First-principles data

DFT-HSE06 predicts that iridium on the indium site in c-In2O3 (charge +1, spin 1/2, on the In site with 6 O at a mean 2.18 Å, about Ci symmetry, nucleus: In with 6 O at 2.11 to 2.29 Å, 3.35 Å from the atom with the most spin, mean of 2 alike) (remark: the isotropic part lacks core polarization) has a principal ¹¹⁵In hyperfine value (smallest in size) of 143 MHz, a principal ¹¹⁵In hyperfine value (middle in size) of 145 MHz and a principal ¹¹⁵In hyperfine value (largest in size) of 166 MHz.